formula	symmetry	functional	result
cubic Bi12 O20 Sn1	#197	hybrid DFT (HSE06)	formation energy from the elements -1.15 eV per atom
monoclinic Ge2 Mn5 O20 Ti3	#10	r²SCAN+U	rigidity modulus 130 GPa; modulus of elasticity 331 GPa